DFT results

## AuPdSb2Yb2 (P-4m2)
PBEsol results
Voigt–Reuss–Hill shear modulus: 34.44 GPa
Young's modulus (Voigt–Reuss–Hill average): 90.37 GPa
elastic constant C11: 127.5 GPa
elastic constant C12: 53.30 GPa
elastic constant C13: 60.15 GPa
elastic constant C33: 119.5 GPa

## As4HgSc4Se (R3m)
PET-OMAD-S+D3(BJ) (machine-learned potential) results
remark: without LO-TO splitting
top zone-centre optical mode: 297 cm⁻¹

## VMnPt4Al2 (P4mm)
HSE06 results
electronic density of states near the Fermi level (within about 0.4 eV): 0.225 states/eV per atom
maximum site-projected spin moment: 4.246 μ_B

## nitrogen (C2221)
r²SCAN+D4 results
lowest photon energy hν with α ≥ 10 μm⁻¹: 9.045 eV
reflectance R at λ = 589 nm: 2.544 %
optical constant n at 589 nm: 1.380
absorption index k at 589 nm: 0.000
optical constant n at 193 nm: 1.502
absorption index k at 193 nm: 0.000
measured: N2 (solid): refractive index 1.22 (at 488 nm, 60 K)